Computed values

the reaction Ru(CH2CHCHCH2)(CO)3* + O* → Ru(CH2CHCHCH2)(CO)2* + CO2* on Ru(0001) | r2SCAN+rVV10//rev-vdW-DF2 (remark: this method puts whole depositions too far uphill) | ΔE of reaction with adsorbates at infinite separation 1.64 eV
Gd- and Nb-codoped o-ZrO2 (Pca2₁), Gd at 12.5% and Nb at 12.5% of the cation sublattice, σ = 0, Zr24Gd4Nb4O64 SQS (one configuration), monodomain, direction 1 = longest axis, direction 3 = +P defined from the fluorite structure | DFT-HSE06 (remark: not checked against measurements; the polar phase is strongly distorted) | thin-film piezoelectric coefficient d33,f along c, substrate-clamped -7.08 pm/V